## Zr3PtPd2Al3 in P-62m
LDA results
remark: doubtful: it includes the strain energy of another functional's geometry
formation energy: -0.87 eV/atom

## Nb3WSe8 in Cm
rVV10 results
formation energy: -0.71 eV/atom